Sb2Te3 [R-3m], (0001) slab, tetradymite structure, 20.7 Å slab, relaxed in the 1×1 cell, cut between atomic planes 2.98 Å apart, with Te outermost on both sides, for the Sb atom 1.69 Å below the outermost atom by r²SCAN+rVV10 -> atomic displacement along the outward surface normal from the bulk-truncated position 0.01 Å, magnitude of the lateral shift from the unrelaxed bulk position 0.00 Å, partial charge from Bader analysis 0.62 e, minimum Sb-Te distance 2.998 Å
Ru [P63/mmc], step edge parallel to [-12-10] between (10-10) terraces, 6-fold coordinated Ru atom (cutoff 3.15 Å) on the unreconstructed (20-21) vicinal surface, monolayer-high steps, 8.5 Å wide terraces with closely spaced top two planes, edge termination second lowest in PBEsol energy, with 6-fold coordinated Ru as its least coordinated atom by PBEsol -> displacement u_⊥ from the bulk lattice site (normal to the vicinal plane, positive outwards) -0.23 Å, mean bond-length relaxation (d − d_bulk)/d_bulk -4.0 %, ε_d − E_F (occupied states only) -2.45 eV